DFT results

Task: estimate the HSE06 result for substitutional bromine on the arsenic site in cubic boron arsenide.
Answer: emission width at 300 K (hole capture at charge 0) 0.22 eV

Task: estimate the HSE06 result for substitutional vanadium on the arsenic site in arsenic triselenide (As₂Se₃) (space group C2/m, No. 12) (at the 4i position with 6 Se nearest neighbours at 2.68 Å on average) (remark: this method missed its lab check on levels).
Answer: emission width at 300 K (hole capture at charge -1) 0.26 eV

Q: What does DD-RSH-CAM give for substitutional carbon on the aluminum site in ordered In₀.₂₅Al₀.₇₅P (space group P4̄3m, No. 215) (chemically ordered alloy) (remark: this method missed its lab check on levels)?
A: The emission width at 300 K (hole capture at charge 0) is 0.53 eV.

Task: estimate the HSE06 result for Ba on Al's site in Al7BN8 (space group Cm) (an ordered alloy, on the 4b site with 4 N neighbours at a mean 1.90 Å) (remark: a lower state may be missing; not checked against measurements).
Answer: emission width at 300 K (electron capture at charge 0) 0.60 eV

Task: estimate the HSE06 result for substitutional vanadium on the bismuth site in rhombohedral bismuth telluride (remark: this method missed its lab check on levels).
Answer: emission width at 300 K (electron capture at charge 0) 0.23 eV

Q: What does DD-RSH-CAM give for substitutional titanium on the gallium site in ordered Ga₀.₈₇₅Al₀.₁₂₅As (space group F4̄3m, No. 216) (ordered-alloy host, Wyckoff position 24g, coordinated by 4 As atoms (mean bond length 2.46 Å)) (remark: this method missed its lab check on levels)?
A: The emission width at 300 K (hole capture at charge -1) is 0.18 eV.

Q: What does DD-RSH-CAM give for substitutional bismuth on the aluminum site in ordered Ga₀.₁₂₅Al₀.₈₇₅N (space group Cm, No. 8) (alloy with ordered site occupancy, 4b crystallographic site with 4 adjacent nitrogen atoms, 1.89 Å away on average)?
A: The emission width at 300 K (hole capture at charge 0) is 0.56 eV.

Task: estimate the DD-RSH-CAM result for substitutional phosphorus on the fluorine site in α-calcium fluoride.
Answer: emission width at 300 K (hole capture at charge +1) 1.03 eV